Simulation summary

Calculations on PdSnS (P2₁3, No. 198) with DFT (PBE) yield a cell volume per atom of 20.0 Å³ per atom. With r2SCAN meta-GGA, we obtain for ThFeAsN (P4/nmm, No. 129) an enthalpy of formation of -1.25 eV per atom.